DFT results

compound; space group; system; functional; remark; result; experiment
α-NaS; P-62m; (10-10) surface, 17.7 Å film; DFT-PBE; -; surface energy σ 0.43 J m⁻²; -
Al2GaPAs2; P3m1; arsenic-site sulfur (next to 4 Al), 1 in 8; DFT-PBEsol; -; "calculated largest eigenvalue gap in the neighborhood of the Fermi level 1.014 eV; calculated gap between the highest occupied and lowest unoccupied levels 0.000 eV"; -
SnSi3Ge4; P-4m2; neutral silicon self-interstitial, 32-atom cell, from the pure elements; PET-OMat-S (machine-learned potential); -; formation energy 2.96 eV; -
MoNbN2; P-6m2; (11-20) slab, 4.4 Å film; AM05; -; workfunction 3.72 eV; -
PbGeC2; P-4m2; neutral interstitial hydrogen atom, 32-atom cell; revPBE+D3(BJ); -; "calculated largest eigenvalue gap in the neighborhood of the Fermi level 0.493 eV; calculated gap between the highest occupied and lowest unoccupied levels 0.037 eV"; -
TaLaBa2O6; Pm; neutral tantalum self-interstitial, 30-atom cell; DFT-r2SCAN; -; net μ_spin per cell 1 μ_B; -
dicopper antimonide; P4/nmm; (001) slab, 18.5 Å film; PBE+D3(BJ); doubtful; density of states within about 0.2 eV of the Fermi energy 0.382 states/eV per atom; -
W2CTa; R-3m; tantalum-site indium, 1 in 7; DFT-r2SCAN; -; "unit-cell parameter a 3.036 Å; cell parameter along the c axis 21.13 Å; mean distance between the dopant and its 12 nearest neighbours 2.980 Å; change in average atomic volume 0.100 %"; -
PbZr2SiO8; I-4m2; -; DFT-PBEsol; -; formation energy per atom -2.56 eV per atom; -
4H-Ag; P63/mmc; (10-10) surface, 9.9 Å film; DFT-PBE; doubtful: it includes the strain energy of another functional's geometry; surface energy σ 0.75 J m⁻²; Ag (Fm-3m): mean surface energy = 1.12 J/m² (polycrystal)
Ti2HfSr2BaO9; P-3m1; -; WC; doubtful: it includes the strain energy of another functional's geometry; formation energy per atom -3.27 eV per atom; -
RuCoSi2; P21; (001) surface, 4.6 Å film; DFT-PBEsol; -; magnetization M 0.03 Bohr magnetons per atom; -